Simulation summary

[MS-PBEl] SnGeTe3 [Ima2, orthorhombic]: mean density of states in a window of roughly ±0.2 eV centred on EF = 0.386 states/eV per atom
[DFT (PBEsol)] (100)-oriented TiAgIn surface [C2/m, monoclinic], 7.1 Å thick: mean density of states in a window of roughly ±0.2 eV centred on EF = 0.777 states/eV per atom, largest local spin magnetic moment μ_spin = 0.616 μB
[HSE06 hybrid DFT] (100)-oriented Be2HgZn3S6 surface [C2, monoclinic], 16.7 Å thick: electron affinity χ = 3.39 eV
[HSE06 hybrid DFT] (101)-oriented Zr5AlPb2 surface [I4/mcm, tetragonal], 12.3 Å thick: work function = 3.57 eV
[PET-OMat-S (machine-learned potential)] V2TaNbO8 [Immm], (010) surface, 9.8 Å film: surface energy σ = 1.31 J m-2
[r2SCAN meta-GGA] NaMnBi [P4/nmm, tetragonal], point defect Sn(Bi), site fraction 1/8 (remark: doubtful): calculated maximum gap around the Fermi energy = 0.450 eV, calculated E_gap (HOMO-LUMO) = 0.000 eV
[r²SCAN-L] Rb2Ga2Se3S [P1, triclinic]: electron effective mass m* = 0.30 m_e
[r²SCAN+rVV10] Cu2O3 [Cmmm, orthorhombic]: mean density of states in a window of roughly ±0.4 eV centred on EF = 0.340 states/eV per atom, spin polarisation near the Fermi level = -15.04 %, largest local spin magnetic moment μ_spin = 0.719 μB
[r²SCAN+rVV10] K2PbSeTe [P21/m], neutral Pb vacancy, 40-atom cell, from the pure elements: formation enthalpy = 2.72 eV
[HSE06 hybrid DFT] (100)-oriented ordered ZrIn0.5Al0.5 surface [I-4m2, tetragonal], 4.1 Å thick: mean density of states in a window of roughly ±0.2 eV centred on EF = 0.444 states/eV per atom
[r2SCAN meta-GGA] HgBa2CuO4 [P4/mmm, tetragonal], neutral point defect V(Hg), 32-atom supercell, referenced to the pure elements: formation enthalpy = 1.64 eV
[DFT (PBEsol)] CaNiN [P42/mmc, tetragonal], point defect B(N), site fraction 1/8: mean density of states in a window of roughly ±0.4 eV centred on EF = 0.423 states/eV per atom